ligand-exchange equilibrium [In(H2O)6]³⁺ + C8H4O4²⁻ ⇄ [In(C8H5O4)(OH)(H2O)4]⁺ + H2O in aqueous medium, ligand, in any protonation state: phthalate; LC-ωPBE-D3(BJ)/SMD//B3LYP-D4 with no outer waters (remark: the same calculation in ωB97M-V/SMD missed its lab check; the method's mean absolute error on like measurements is 8.8 log units); base-10 logarithm of the binding constant K at 25 °C: 15.5
the aqueous equilibrium [Zn(H2O)6]²⁺ + SO3²⁻ ⇌ [Zn(SO3)(H2O)5] + H2O, ligand, in any protonation state: sulfite; ωB97M-V/SMD//B3LYP-D4 with 12 explicit outer waters plus a DLPNO-CCSD(T) correction found without them (remark: the same calculation in ωB97M-V/SMD missed its lab check; the method's mean absolute error on like measurements is 2.3 log units); base-10 logarithm of the binding constant K at 25 °C: 5.9
the aqueous equilibrium [Cu(H2O)6]²⁺ + C2H3N3 ⇌ [Cu(C2H3N3)(H2O)5]²⁺ + H2O, ligand, in any protonation state: 1,2,3-triazole; ωB97M-V/SMD//B3LYP-D4 with no outer waters (remark: this method missed its lab check; the method's mean absolute error on like measurements is 8.1 log units); base-10 logarithm of the binding constant K at 25 °C: 3.5; standard Gibbs free energy of reaction at 25 °C: -19.8 kJ/mol
[Ru(H2O)6]³⁺(aq) + H2NSO3⁻(aq) ⇌ [Ru(H2NSO3)(H2O)5]²⁺(aq) + H2O, ligand, in any protonation state: sulfamate; ωB97M-V/C-PCM//B3LYP-D4 with no outer waters (remark: the same calculation in ωB97M-V/SMD missed its lab check); base-10 logarithm of the binding constant K at 25 °C: 16.1